Bi$_{4}$Se$_{3}$O$_{4}$ (Amm2, #38); HSE; enthalpy of formation -0.8 eV/atom
HfCo$_{3}$ intermetallic (Pm$\bar{3}$m, #221); GGA-PBEsol; lowest optical phonon frequency at Γ (imaginary shown as negative) 126.2 1/cm
Mg$_{3}$Pt$_{3}$Ge (magnesium platinum germanide) (R$\bar{3}$m, #166); PET-MAD-S 1.6 (machine-learned potential); lowest optical phonon frequency at Γ (imaginary shown as negative) 10.67 1/cm
CaY$_{2}$O$_{4}$ (calcium yttrium oxide) (Cmcm, #63); MACE-MPA-0+D3(BJ) (machine-learned potential); volume 14 Å³/atom
In$_{5}$AlAs$_{6}$ (indium aluminum arsenide) (P3m1, #156), -2.25% [1$\bar{1}$00] uniaxial strain; N12; strain energy per atom 3.270 meV atom⁻¹; applied uniaxial stress (σ > 0 for tension) -1.731 GPa
GaAlS3 (Cc); GW (G0W0 from r2SCAN); theoretical electronic band gap 4.0 eV
ScPt$_{2}$Zn$_{2}$Ga$_{2}$ intermetallic (R$\bar{3}$m, #166); r²SCAN; mass per unit volume 10.32 g/cc; mean nearest-neighbour (NN) spacing 2.572 Å; unit cell dimension a 4.353 Å; length of lattice vector c 20.75 Å; average nearest-neighbor distance at the 14-coordinate Sc site 2.895 Å
NbPtGe (niobium platinum germanide) (P2$_{1}$/m, #11); PET-OMat-S (machine-learned potential) (remark: without LO-TO splitting); top zone-centre optical mode 258 1/cm
Ag$_{3}$CuCl$_{4}$ (silver copper chloride) (I$\bar{4}$2m, #121); SOGGA11-X; theoretical electronic band gap 4.2 eV
HfRePtSe6 (P3m1); r2SCAN+rVV10; DOS within ~0.2 eV of E$_{F}$ 0.212 states/eV per atom; spin polarization P close to the Fermi level -9.23 %; largest on-site spin moment 2.093 μ_B
MoLuO$_{4}$Cl (P$\bar{1}$, #2), +2% isotropic strain within the (001) plane; optPBE-vdW; strain energy per atom 5.848 meV atom⁻¹; ⟨σ$_{∥}$⟩ (tension positive) 2.821 GPa
ScHfSnN (scandium hafnium tin nitride) (P6$_{3}$mc, #186); MACE-MPA-0 (machine-learned potential); elastic stiffness coefficient c$_{44}$ 81.78 GPa; Poisson's ratio (Hill) 0.267; speed of sound (longitudinal, polycrystalline) 5.105 km s⁻¹; shear sound speed (polycrystalline) 2.880 km s⁻¹; θ$_{D}$^el 371.4 K
KGaSi (potassium gallium silicide) (P$\bar{6}$m2, #187); PET-MAD-S 1.6 (machine-learned potential); elastic stiffness coefficient c$_{44}$ 17.35 GPa; Poisson's ratio (Hill) 0.189; speed of sound (longitudinal, polycrystalline) 5.093 km s⁻¹; shear sound speed (polycrystalline) 3.154 km s⁻¹; θ$_{D}$^el 347.1 K
Ti$_{2}$Pd$_{3}$ intermetallic (C2/m, #12); GGA-PBEsol; DOS within ~0.4 eV of E$_{F}$ 0.970 states/eV per atom; largest normal-mode wavenumber at the simulation cell's Brillouin-zone center 255.2 1/cm
NiGa$_{2}$Se$_{4}$ (nickel gallium selenide) (I$\bar{4}$, #82); HSE (remark: doubtful: it includes the strain energy of another functional's geometry); enthalpy of formation -0.6 eV/atom
ZrHf$_{2}$Te$_{5}$Se (Cm, #8); HSE06+D3(BJ); DOS within ~0.4 eV of E$_{F}$ 0.174 states/eV per atom